## NaSi (space group C2/c)
r2SCAN results
density: 1.79 g/cc
formation energy ΔEcp relative to the most competing phases: -62 meV per atom
cohesive energy per atom: 2.94 eV atom⁻¹

## orthorhombic Mn2B(101) surface
r2SCAN results
workfunction: 4.6 eV

## orthorhombic Y3Cu9Al2(123) surface (space group Immm)
r2SCAN results
workfunction: 3.8 eV

## rhombohedral CsBaF3 (space group R3c)
r²SCAN+rVV10 results
bulk modulus B: 31 GPa

## tetragonal Li2BaSe2 (space group I4/mmm)
AFQMC on cohesion (with the RPA's size correction) results
atomisation energy per atom calculated with AFQMC: 3.878 eV atom⁻¹
ratio of the correlation contribution to the total cohesive energy: 30 %

## rhombohedral Lu2Co3Ru (space group R-3m)
r2SCAN results
average volume per atom: 15 Å^3/atom

## LiZrSn (space group P4/nmm)
r2SCAN results
bulk modulus B: 67 GPa

## rhombohedral Fe9Ga (space group R-3m), double counting: fixed, bands: pbesol, kelvin: 600
PBEsol+DMFT at 600 K with a fixed double counting results
smaller of the magnetic-ion shares of the valence and conduction band edge states in DMFT, taken as 0 when no gap exists or a wide band sets it: 0.00 %
DMFT average long-lived local moment per Fe atom: 1.79 μB

## rhombohedral CdGaSbS(01-15) surface (space group R3m)
r²SCAN+rVV10 results
remark: may be polar
surface formation energy: 0.8 J m-2

## tetragonal ordered Mg0.5Cd0.5Te (space group P-4m2)
HSE06 results
calculated Eg: 2.3 eV

## tetragonal Ca2BeN2 (space group I4/mmm)
HSE06 results
calculated Eg: 2.0 eV

## rhombohedral MgAl2Te2S2 (space group R-3m)
r²SCAN+rVV10 results
bulk modulus B: 32 GPa